additional Mo atom in carbon-doped oxide (SiCOH) with one methyl per Si atom, charge +1, mean over cells; PBEsol on r²SCAN geometries (remark: not checked against measurements; the glass is a bond-switching model; a saddle is unconfirmed); migration energy barrier to a distance of 10 Å, referenced to the lowest site 1.33 eV
an extra Na atom in hydrogenated amorphous silicon carbonitride (SiCN:H) with 21% H, charge +1, mean over cells; PBEsol on r²SCAN geometries (remark: not checked against measurements; the glass is a bond-switching model; the guest binds to a flaw of the glass in some cells); migration energy barrier to a distance of 10 Å, referenced to the lowest site 1.63 eV